Relaxed structures from a DFT study of interstitial O near the interface of SiO2 on the polar faces of Al0.25Ga0.75N

They can include metastable forms and reference structures, such as a clean host or a free molecule. Learned potentials proposed many of the starting structures, and made any amorphous part.

A periodic cell (Al20Ga59H6N75O74Si33, charge -1, net moment 1 μB), relaxed in r2SCAN:
267
Lattice="11.4786 0 0 -0.4415 11.4701 0 0.8757 -0.6175 24.9292" pbc="T T T"
N 2.272 8.833 0.363
N 8.46 7.174 0.476
N 4.616 11.089 0.527
N 9.377 4.147 0.645
N 3.292 5.683 0.617
N 0.073 6.418 0.57
N 5.407 7.917 0.629
N 6.211 4.891 0.722
N 1.857 0.404 0.838
N 1.026 3.393 0.843
N 10.729 9.556 0.818
N 7.764 10.317 0.825
N 10.36 1.128 0.924
N 7.206 1.903 0.859
N 4.103 2.699 0.952
Ga 1.86 6.962 1.064
Ga 4.103 9.313 1.106
Ga 8.005 5.397 1.238
Ga 10.266 7.7 1.2
Al 1.026 10.057 1.235
Ga 6.774 0.084 1.342
Ga 3.725 0.848 1.296
Ga 11.129 4.692 1.304
Ga 7.183 8.506 1.31
Ga 8.995 2.39 1.399
Al 4.979 6.175 1.359
Al 9.466 10.848 1.433
Al 0.583 1.654 1.456
Ga 5.885 3.168 1.494
Ga 2.773 4 1.452
N 1.86 6.913 2.956
N 4.129 9.268 3.067
N 8.012 5.447 3.226
N 10.247 7.72 3.182
N 1.102 9.96 3.166
N 6.764 0.091 3.291
N 3.711 0.863 3.271
N 0.625 1.638 3.316
N 8.962 2.402 3.341
N 11.143 4.677 3.253
N 4.975 6.236 3.266
N 7.123 8.482 3.259
N 9.437 10.79 3.304
N 5.893 3.211 3.406
N 2.804 4.051 3.381
Al 2.404 8.639 3.519
Ga 0.157 6.478 3.814
Ga 1.948 0.312 3.876
Ga 10.319 1.124 3.927
Ga 1.036 3.449 3.938
Ga 9.378 4.211 3.915
Al 6.288 4.989 3.916
Ga 8.492 7.223 3.883
Al 5.353 8.003 3.888
Ga 10.78 9.49 3.852
Ga 7.645 10.267 3.913
Ga 4.553 11.013 3.89
Ga 7.195 1.877 3.964
Ga 4.098 2.677 3.952
Al 3.207 5.89 3.989
O 2.915 7.787 4.929
N 1.925 0.369 5.823
N 6.35 4.963 5.815
N 0.25 6.475 5.813
N 8.555 7.243 5.84
N 5.452 8.025 5.82
N 10.765 9.529 5.805
N 10.316 1.113 5.864
N 7.201 1.835 5.902
N 4.133 2.596 5.891
N 0.999 3.444 5.873
N 9.466 4.221 5.864
N 3.275 5.616 5.915
N 7.621 10.305 5.873
N 4.606 10.98 5.869
Al 11.217 4.721 6.438
Al 2.037 7.017 6.413
Ga 10.347 7.738 6.443
Al 6.767 0.083 6.481
Ga 3.708 0.801 6.487
Ga 0.607 1.648 6.474
Ga 8.99 2.407 6.456
Ga 5.902 3.179 6.489
Ga 2.799 3.888 6.493
Ga 8.099 5.462 6.513
Ga 5.026 6.223 6.52
Ga 7.203 8.492 6.511
Ga 9.413 10.785 6.45
N 2.359 8.914 6.628
Al 4.195 9.253 6.553
Ga 0.953 10.147 6.561
N 11.196 4.663 8.329
N 6.779 0.112 8.384
N 0.655 1.59 8.425
N 8.996 2.384 8.38
N 2.828 3.863 8.43
N 1.96 6.888 8.423
N 10.305 7.766 8.399
N 9.437 10.769 8.393
N 3.688 0.861 8.453
N 5.882 3.217 8.453
N 8.061 5.436 8.474
N 5.1 6.233 8.526
N 7.18 8.468 8.484
N 4.293 9.243 8.473
N 1.013 10.155 8.537
Ga 2.413 8.772 8.816
Ga 0.133 6.449 8.943
Ga 10.324 1.099 8.984
Ga 7.23 1.905 9.029
Al 4.141 2.646 8.966
Ga 9.44 4.162 9.023
Ga 3.32 5.632 9.038
Ga 7.664 10.278 9.014
Al 1.964 0.401 9.092
Ga 1.042 3.395 9.051
Al 6.349 4.939 9.145
Ga 8.551 7.229 9.112
Ga 10.757 9.529 9.108
Ga 4.595 11.045 9.076
Al 5.476 7.988 9.199
N 4.113 2.713 10.806
N 2.39 8.706 10.807
N 10.323 1.115 10.897
N 9.458 4.099 10.941
N 0.164 6.487 10.876
N 7.706 10.287 10.94
N 2.008 0.404 11.041
N 7.281 1.908 10.986
N 1.009 3.312 10.999
N 3.24 5.704 11.037
Al 1.913 6.958 11.034
N 6.343 4.92 11.114
N 8.563 7.234 11.061
N 10.823 9.565 11.104
N 4.558 11.028 11.063
N 5.378 8.06 11.187
Ga 6.815 0.112 11.55
Ga 3.823 0.994 11.542
Ga 11.224 4.681 11.534
Ga 1.191 10.034 11.507
Ga 9.446 10.828 11.549
Al 0.568 1.551 11.591
Al 9.042 2.368 11.57
Ga 5.847 3.075 11.59
Ga 2.77 3.891 11.67
Ga 8.185 5.4 11.673
Ga 7.246 8.529 11.709
Al 3.958 9.32 11.653
Ga 4.995 6.202 11.821
Ga 10.358 7.724 11.768
O 5.114 1.981 13.062
O 2.735 9.696 13.108
O 11.729 0.992 13.216
H 2.806 3.743 13.189
O 6.979 -0.059 13.322
O 9.312 2.134 13.27
O 11.4 5.114 13.284
H 10.544 7.832 13.283
O 8.703 5.251 13.4
O 7.565 8.913 13.478
O 5.016 6.026 13.654
O 9.117 11.04 13.774
Si 10.307 1.092 13.982
Si 7.535 10.407 14.062
Si 10.096 5.229 14.204
Si 5.238 2.271 14.667
O 3.317 7.693 14.7
Si 3.039 9.271 14.685
O 6.405 3.42 14.807
O 4.412 10.063 14.936
Si 4.175 6.345 14.988
O 3.757 2.698 15.169
O 10.113 6.545 15.194
O 10.168 4.003 15.256
O 3.027 5.219 15.266
O 10.632 1.462 15.524
O 5.658 1.025 15.595
O 6.95 10.465 15.585
O 1.176 3.231 15.703
Si 2.714 3.736 15.833
O 1.892 9.556 15.8
O 7.776 5.576 15.929
Si 5.407 10.92 15.872
Si 11.088 2.954 16.032
Si 7.149 4.061 16.104
Si 8.969 6.661 16.309
O 5.086 6.559 16.357
O 8.644 8.257 16.538
O 10.919 9.662 16.642
O 8.164 2.992 16.774
Si 0.973 9.402 17.141
O 5.96 4.251 17.197
O 3.006 3.769 17.404
Si 9.478 9.392 17.358
O 4.922 10.573 17.366
O 10.658 3.064 17.605
Si 5.616 5.754 17.693
O 8.619 10.743 17.65
O 9.492 6.181 17.768
O 1.071 7.944 17.896
Si 9.103 2.962 18.107
O 1.441 10.548 18.212
O 6.941 6.277 18.523
O 4.403 5.638 18.747
Si 3.142 4.616 18.75
Si 5.389 -0.433 18.912
O 8.929 1.584 18.913
O 1.836 5.552 18.941
Si 8.455 5.78 18.949
O 9.89 8.905 18.854
Si 8.489 0.041 18.984
O 4.49 0.91 19.104
O 8.61 4.166 19.092
O 6.912 -0.028 19.187
Si 1.39 7.074 19.255
Si 1.686 -0.358 19.734
O 3.385 3.45 19.829
O 4.465 9.746 19.786
O 2.096 1.193 19.935
O 2.617 7.828 19.985
Si 3.58 1.867 20.07
Si 9.971 9.838 20.189
O 11.189 10.889 20.154
O 8.926 6.505 20.308
O 11.596 6.877 20.264
O 8.659 10.758 20.287
Si 3.274 9.123 20.698
O 2.146 10.281 20.782
Si 10.219 7.125 21.069
O 10.101 8.721 21.328
O 4.325 1.89 21.495
O 5.783 -0.252 22.051
O 3.636 8.681 22.219
Si 5.235 1.152 22.585
O 10.134 6.46 22.578
O 5.35 4.163 23.122
O 6.148 8.638 23.127
O 11.459 4.21 23.186
O 1.536 7.306 23.16
O 8.756 4.078 23.338
O 2.739 4.721 23.252
O 7.411 6.253 23.342
O 6.43 1.917 23.374
O 10.158 1.879 23.363
O 8.214 -0.564 23.527
O 1.531 0.893 23.477
O 4.697 6.583 23.458
O 8.739 8.331 23.536
Si 2.658 8.39 23.501
Ga 6.027 10.382 23.491
Ga 1.135 5.548 23.567
O 1.955 9.873 23.619
O 10.339 10.343 23.609
O 4.112 0.64 23.711
Ga 6.997 3.707 23.709
Si 8.955 6.747 23.668
Si 10.182 3.433 23.755
Si 4.206 5.049 23.755
Si 6.152 7.223 23.785
Ga 11.27 0.589 23.878
Si 2.692 -0.055 24.009
Si 8.863 9.854 23.986
H 1.95 2.758 24.748
H 11.536 9.043 24.728
H 8.045 1.261 24.763
H 5.06 2.135 24.868

A periodic cell (Al20Ga59H6N75O74Si33, charge -2), relaxed in r2SCAN:
267
Lattice="11.4786 0 0 -0.4415 11.4701 0 0.8757 -0.6175 24.9292" pbc="T T T"
N 2.232 8.781 0.205
N 4.699 11.162 0.369
N 8.511 7.189 0.505
N 9.406 4.159 0.7
N 3.308 5.73 0.716
N 0.155 6.465 0.697
N 5.427 7.956 0.65
N 1.878 0.422 0.834
N 6.237 4.9 0.758
N 7.82 10.321 0.825
N 7.235 1.913 0.863
N 1.036 3.408 0.87
Ga 4.033 9.389 0.859
N 10.882 9.599 0.95
N 10.376 1.138 0.956
N 4.115 2.656 0.973
Ga 1.934 7.072 1.21
Ga 6.789 0.075 1.295
Ga 11.16 4.721 1.345
Ga 8.033 5.412 1.264
Ga 10.334 7.77 1.259
Ga 7.206 8.526 1.319
Ga 3.738 0.744 1.381
Ga 9.012 2.391 1.424
Ga 2.801 3.976 1.437
Al 5.023 6.206 1.383
Al 0.609 1.652 1.467
Ga 5.883 3.155 1.495
Al 1.333 10.075 1.501
Al 9.534 10.843 1.463
N 3.186 10.003 2.379
N 1.995 7.094 3.221
N 10.263 7.733 3.24
N 6.672 0.039 3.255
N 0.58 1.686 3.338
N 11.16 4.729 3.296
N 8.03 5.444 3.258
N 5.029 6.208 3.3
N 7.154 8.461 3.281
N 9.355 10.811 3.336
N 3.641 1.002 3.353
N 8.93 2.402 3.368
N 5.893 3.199 3.412
N 2.786 4.071 3.375
N 0.921 10.051 3.397
Al 2.443 8.899 3.802
Ga 4.399 10.973 3.775
Ga 1.895 0.371 3.931
Ga 10.29 1.128 3.936
Ga 1.018 3.469 3.946
Ga 9.387 4.207 3.931
Al 6.324 4.94 3.932
Al 3.254 5.816 3.913
Ga 0.195 6.533 3.87
Ga 8.536 7.208 3.91
Ga 10.686 9.527 3.932
Ga 7.585 10.273 3.924
Ga 7.15 1.827 3.953
Ga 4.089 2.724 3.979
Al 5.565 7.838 4.091
O 4.262 8.977 4.257
N 6.339 4.918 5.837
N 3.239 5.776 5.835
N 1.906 0.366 5.883
N 10.297 1.112 5.882
N 7.178 1.809 5.901
N 4.1 2.677 5.929
N 0.985 3.455 5.89
N 9.438 4.201 5.887
N 0.19 6.442 5.862
N 8.556 7.214 5.873
N 2.315 8.737 5.866
N 10.705 9.512 5.884
N 7.586 10.287 5.896
N 4.565 11.044 5.865
N 5.573 7.867 5.984
Al 4.164 9.194 6.216
Al 1.919 7.001 6.435
Ga 1.021 10.029 6.441
Al 6.714 0.063 6.47
Ga 3.691 0.838 6.468
Ga 0.591 1.638 6.482
Ga 8.956 2.388 6.453
Ga 5.894 3.152 6.501
Ga 2.766 3.978 6.467
Al 11.175 4.699 6.457
Ga 8.079 5.445 6.532
Ga 10.315 7.726 6.477
Ga 9.385 10.788 6.468
Ga 5.03 6.163 6.585
Ga 7.248 8.476 6.586
N 4.19 9.204 8.313
N 6.75 0.094 8.385
N 0.622 1.587 8.434
N 8.958 2.38 8.386
N 2.796 3.911 8.416
N 11.169 4.66 8.354
N 1.923 6.936 8.359
N 10.27 7.75 8.435
N 1.04 10.09 8.438
N 9.414 10.771 8.415
N 3.657 0.879 8.457
N 5.861 3.209 8.469
N 8.027 5.431 8.499
N 7.163 8.47 8.541
N 5.057 6.2 8.57
Ga 2.398 8.765 8.849
Al 4.107 2.665 8.944
Al 1.928 0.362 9.013
Ga 10.29 1.104 8.98
Ga 7.194 1.886 9.031
Ga 1.02 3.389 9.048
Ga 9.406 4.153 9.034
Ga 0.112 6.452 8.954
Ga 7.64 10.283 9.028
Ga 4.545 10.998 8.972
Ga 3.266 5.665 9.06
Ga 8.521 7.218 9.147
Al 5.415 7.997 9.128
Ga 10.759 9.526 9.057
Al 6.322 4.923 9.173
N 4.077 2.713 10.798
N 2.357 8.686 10.818
N 10.287 1.114 10.895
N 0.145 6.478 10.887
N 1.95 0.372 10.979
N 7.251 1.898 10.986
N 0.986 3.301 11.002
N 9.428 4.092 10.956
N 7.675 10.286 10.951
N 4.522 11 11.004
N 6.315 4.912 11.136
N 3.194 5.708 11.058
Al 1.873 6.955 11.144
N 8.534 7.222 11.092
N 10.798 9.558 11.073
N 5.337 8.064 11.155
Ga 3.761 0.955 11.392
Ga 6.767 0.105 11.535
Ga 11.196 4.665 11.535
Ga 1.15 10.023 11.486
Ga 9.419 10.822 11.519
Al 0.535 1.533 11.565
Al 9.007 2.356 11.574
Ga 5.818 3.063 11.603
Al 3.933 9.314 11.648
Ga 2.741 3.876 11.679
Ga 8.157 5.39 11.697
Ga 7.206 8.527 11.697
Ga 4.971 6.209 11.812
Ga 10.328 7.728 11.762
O 5.153 2.022 13.069
O 2.726 9.671 13.105
O 11.709 0.967 13.194
H 2.787 3.752 13.198
O 6.933 -0.082 13.309
O 9.296 2.129 13.275
O 11.389 5.121 13.283
H 10.556 7.853 13.273
O 8.693 5.241 13.419
O 7.53 8.902 13.472
O 4.995 6.062 13.652
O 9.084 11.034 13.775
Si 10.291 1.077 13.973
Si 7.504 10.399 14.049
Si 10.09 5.229 14.213
Si 5.256 2.293 14.665
Si 3.025 9.285 14.691
O 6.41 3.45 14.831
O 3.315 7.709 14.754
O 4.38 10.104 14.938
Si 4.169 6.352 15.002
O 3.765 2.704 15.156
O 10.107 6.549 15.197
O 10.178 4.005 15.264
O 3.018 5.223 15.259
O 10.636 1.457 15.51
O 5.674 1.048 15.601
O 6.929 10.461 15.576
O 1.182 3.223 15.7
Si 2.72 3.734 15.824
O 1.855 9.579 15.777
O 7.776 5.582 15.947
Si 5.395 10.938 15.874
Si 11.094 2.944 16.029
Si 7.158 4.066 16.129
Si 8.965 6.669 16.316
O 5.085 6.534 16.371
O 8.625 8.262 16.535
O 10.885 9.682 16.618
O 8.179 2.993 16.78
Si 0.939 9.421 17.12
O 5.979 4.24 17.234
O 3.031 3.762 17.389
Si 9.455 9.405 17.352
O 4.915 10.577 17.365
O 10.669 3.047 17.604
O 8.591 10.752 17.644
Si 5.614 5.741 17.718
O 9.493 6.193 17.773
O 1.034 7.956 17.858
Si 9.116 2.96 18.115
O 1.403 10.573 18.183
O 6.941 6.275 18.54
Si 3.123 4.609 18.74
O 4.396 5.621 18.763
O 9.877 8.916 18.84
Si 5.373 -0.434 18.917
O 8.931 1.584 18.921
O 1.81 5.548 18.869
Si 8.472 0.044 18.988
Si 8.462 5.787 18.959
O 4.462 0.904 19.085
O 8.629 4.172 19.092
O 6.894 -0.008 19.179
Si 1.372 7.071 19.207
Si 1.669 -0.367 19.724
O 3.327 3.442 19.821
O 4.457 9.737 19.78
O 2.633 7.801 19.892
O 2.098 1.172 19.97
Si 3.576 1.865 20.076
O 11.164 10.906 20.133
O 11.591 6.88 20.227
Si 9.96 9.839 20.184
O 8.934 6.514 20.311
O 8.637 10.746 20.28
Si 3.259 9.078 20.668
O 2.113 10.217 20.727
Si 10.235 7.125 21.076
O 10.113 8.723 21.317
O 4.388 1.929 21.457
O 5.815 -0.228 21.995
O 3.579 8.584 22.173
Si 5.266 1.166 22.568
O 10.144 6.443 22.567
O 1.38 7.357 23.102
O 6.173 8.649 23.116
O 6.504 1.905 23.325
O 5.31 4.079 23.277
O 11.488 4.27 23.298
O 2.752 4.802 23.328
O 8.339 -0.575 23.444
O 10.218 1.904 23.394
O 8.783 4.074 23.388
O 7.461 6.254 23.373
Ga 6.135 10.429 23.412
O 1.559 0.946 23.514
O 4.795 6.546 23.453
O 8.793 8.326 23.539
Si 2.55 8.405 23.458
O 1.977 9.937 23.508
O 4.122 0.681 23.663
Ga 7.016 3.688 23.748
Ga 1.158 5.624 23.67
Si 9.005 6.746 23.695
O 10.438 10.326 23.651
Si 10.218 3.449 23.814
Si 4.223 5.077 23.846
Si 6.207 7.239 23.792
Ga 11.312 0.593 23.915
Si 2.719 -0.035 24.019
Si 8.95 9.847 23.99
H 8.077 1.28 24.767
H 1.937 2.762 24.773
H 5.038 2.05 24.887
H 11.764 9.092 24.859

A periodic cell (Al20Ga59H6N75O74Si33, charge +2), relaxed in r2SCAN:
267
Lattice="11.4786 0 0 -0.4415 11.4701 0 0.8757 -0.6175 24.9292" pbc="T T T"
N 2.304 8.841 0.433
N 8.496 7.173 0.476
N 4.631 11.069 0.552
N 9.405 4.157 0.676
N 6.247 4.899 0.736
N 3.295 5.728 0.728
N 0.161 6.454 0.7
N 5.429 7.933 0.665
N 1.884 0.432 0.844
N 7.23 1.908 0.844
N 1.038 3.404 0.833
N 10.752 9.565 0.819
N 7.789 10.323 0.825
N 10.377 1.135 0.907
N 4.138 2.707 0.934
Ga 8.035 5.408 1.229
Ga 1.919 7.046 1.23
Ga 10.287 7.72 1.197
Ga 4.107 9.309 1.165
Al 1.048 10.083 1.224
Ga 6.799 0.086 1.306
Ga 3.752 0.853 1.255
Ga 11.153 4.703 1.306
Al 5.032 6.181 1.345
Ga 7.226 8.518 1.274
Al 0.593 1.663 1.423
Ga 9.019 2.39 1.375
Ga 2.788 3.976 1.399
Al 9.488 10.86 1.405
Ga 5.92 3.173 1.47
N 3.735 0.864 3.249
N 8.04 5.458 3.236
N 10.273 7.735 3.194
N 7.164 8.489 3.242
N 4.127 9.241 3.181
N 1.096 10.01 3.155
N 6.788 0.098 3.271
N 0.628 1.663 3.297
N 8.982 2.412 3.331
N 11.172 4.698 3.269
N 5.01 6.225 3.271
N 1.979 7.03 3.28
N 9.45 10.803 3.288
N 5.92 3.213 3.393
N 2.815 4.006 3.361
Ga 1.955 0.35 3.827
Al 3.274 5.753 3.805
Ga 0.143 6.491 3.815
Al 5.43 8.002 3.827
Al 2.398 8.82 3.802
Ga 10.787 9.515 3.826
Ga 10.329 1.129 3.897
Ga 7.221 1.876 3.935
Ga 4.141 2.65 3.898
Ga 1.027 3.444 3.911
Ga 9.392 4.213 3.896
Al 6.329 4.979 3.891
Ga 8.517 7.232 3.87
Ga 7.668 10.282 3.88
Ga 4.589 11.038 3.868
O 3.212 5.788 5.746
N 2.428 8.816 5.72
N 1.946 0.378 5.785
N 10.326 1.117 5.844
N 6.317 4.979 5.806
N 0.203 6.464 5.831
N 8.532 7.253 5.842
N 5.405 8.019 5.765
N 10.781 9.518 5.79
N 4.619 11.027 5.847
N 7.203 1.848 5.881
N 4.137 2.659 5.851
N 0.999 3.469 5.86
N 9.451 4.222 5.857
N 7.628 10.313 5.853
Al 1.931 7.078 6.163
Ga 3.712 0.83 6.446
Ga 8.99 2.398 6.432
Al 11.184 4.714 6.433
Ga 10.311 7.761 6.446
Al 4.157 9.29 6.409
Ga 1.044 10.083 6.411
Ga 9.435 10.785 6.431
Al 6.78 0.097 6.459
Ga 0.608 1.627 6.457
Ga 5.919 3.18 6.477
Ga 2.766 3.835 6.456
Ga 8.102 5.468 6.501
Ga 5.121 6.282 6.538
Ga 7.19 8.525 6.48
N 2.017 7.384 8.042
N 11.165 4.648 8.325
N 4.215 9.26 8.327
N 6.78 0.11 8.361
N 3.687 0.847 8.409
N 0.638 1.618 8.402
N 8.98 2.364 8.356
N 5.885 3.217 8.436
N 2.845 3.793 8.359
N 10.263 7.788 8.408
N 1.004 10.224 8.378
N 9.436 10.76 8.372
N 8.056 5.444 8.461
N 5.06 6.211 8.503
N 7.105 8.479 8.451
Al 4.169 2.583 8.942
Ga 2.405 9.087 8.921
Ga 10.313 1.09 8.976
Ga 7.226 1.892 9.029
Ga 9.387 4.111 9.027
N 1.958 6.551 9.005
Ga 7.664 10.282 9.005
Ga 4.605 11.06 9.038
Al 1.947 0.439 9.058
Ga 1.027 3.392 9.06
Ga 11.246 6.349 9.118
Ga 8.464 7.262 9.116
Ga 10.777 9.565 9.104
Al 6.374 4.923 9.151
Ga 3.497 5.337 9.221
Al 5.401 8.008 9.173
N 4.101 2.722 10.771
N 2.363 8.732 10.785
N 10.31 1.11 10.875
N 9.443 4.09 10.932
Al 1.901 6.941 10.926
N 7.703 10.285 10.917
N 2.007 0.401 11.003
N 7.266 1.908 10.974
N 1.003 3.308 10.996
N 11.583 6.478 10.956
N 8.53 7.247 11.049
N 4.545 11.018 11.018
N 6.335 4.924 11.101
N 3.258 5.663 11.112
N 5.331 8.067 11.148
N 10.836 9.578 11.099
Ga 6.806 0.105 11.534
Ga 3.825 1.001 11.552
Al 0.555 1.524 11.577
Al 9.03 2.352 11.572
Ga 5.835 3.071 11.598
Ga 11.196 4.63 11.601
Ga 1.191 10.058 11.626
Ga 9.435 10.833 11.584
Ga 2.753 3.843 11.728
Ga 8.177 5.405 11.678
Ga 7.208 8.546 11.696
Al 3.931 9.331 11.665
Ga 10.302 7.768 11.813
Ga 5.012 6.209 11.873
O 5.062 1.964 13.03
O 2.639 9.728 13.084
O 11.721 0.907 13.179
H 2.786 3.654 13.232
O 6.963 -0.053 13.298
O 9.342 2.12 13.254
O 11.422 5.105 13.315
H 10.475 7.874 13.327
O 8.736 5.257 13.373
O 7.518 8.911 13.456
O 5.04 6.021 13.677
O 9.09 11.021 13.736
Si 10.314 1.063 13.981
Si 7.494 10.401 14.06
Si 10.102 5.221 14.23
O 3.309 7.705 14.589
Si 5.206 2.275 14.655
Si 2.995 9.276 14.679
O 6.39 3.41 14.751
O 4.368 10.088 14.856
Si 4.149 6.363 14.988
O 3.729 2.721 15.135
O 10.147 3.972 15.238
O 3 5.232 15.233
O 10.114 6.54 15.195
O 10.649 1.44 15.507
O 5.621 1.022 15.566
O 6.894 10.456 15.568
O 1.156 3.239 15.692
Si 2.691 3.753 15.831
O 1.883 9.537 15.812
O 7.76 5.585 15.875
Si 5.348 10.915 15.852
Si 11.075 2.939 16.037
Si 7.12 4.075 16.061
Si 8.947 6.664 16.299
O 5.029 6.605 16.358
O 8.635 8.262 16.508
O 10.918 9.65 16.63
O 8.126 3.008 16.741
O 5.908 4.281 17.12
Si 0.96 9.39 17.163
Si 9.473 9.388 17.343
O 4.824 10.555 17.325
O 2.994 3.781 17.392
O 10.617 3.047 17.594
O 8.617 10.743 17.61
Si 5.578 5.768 17.677
O 9.46 6.172 17.752
O 1.07 7.929 17.899
Si 9.054 2.958 18.085
O 1.424 10.532 18.236
O 6.914 6.276 18.491
O 4.383 5.631 18.744
Si 3.121 4.608 18.754
O 9.877 8.903 18.84
Si 5.344 -0.458 18.88
Si 8.457 0.027 18.94
O 8.862 1.579 18.878
Si 8.42 5.772 18.932
O 1.811 5.535 18.953
O 6.879 -0.085 19.11
O 4.472 0.898 19.099
O 8.565 4.159 19.073
Si 1.374 7.059 19.261
Si 1.666 -0.376 19.762
O 3.365 3.433 19.821
O 4.43 9.733 19.775
O 2.088 1.17 19.974
O 2.601 7.799 20.01
Si 3.569 1.854 20.07
Si 9.937 9.837 20.176
O 11.167 10.876 20.18
O 8.894 6.49 20.296
O 11.572 6.888 20.261
O 8.626 10.762 20.254
Si 3.254 9.104 20.698
O 2.119 10.251 20.815
Si 10.185 7.126 21.043
O 10.033 8.716 21.32
O 4.337 1.898 21.492
O 5.804 -0.245 22.044
O 3.646 8.669 22.227
Si 5.261 1.165 22.565
O 10.123 6.455 22.558
O 6.153 8.635 23.136
O 5.345 4.168 23.249
O 1.55 7.32 23.235
O 11.497 4.263 23.285
O 6.461 1.935 23.355
O 10.188 1.91 23.38
O 8.792 4.118 23.379
O 2.75 4.702 23.357
O 7.402 6.242 23.377
O 1.557 0.891 23.478
O 4.685 6.605 23.529
Si 2.7 8.385 23.523
Ga 6.035 10.377 23.471
O 8.22 -0.562 23.552
Ga 1.185 5.581 23.65
O 8.731 8.317 23.566
O 10.355 10.338 23.609
O 4.152 0.645 23.72
Ga 7.03 3.716 23.694
Si 8.962 6.729 23.654
O 2.003 9.864 23.683
Ga 11.289 0.588 23.839
Si 10.215 3.457 23.78
Si 4.205 5.077 23.838
Si 6.159 7.233 23.808
Si 2.727 -0.045 24.006
Si 8.877 9.849 23.974
H 8.07 1.267 24.746
H 1.946 2.781 24.735
H 11.561 9.04 24.726
H 5.108 2.144 24.848
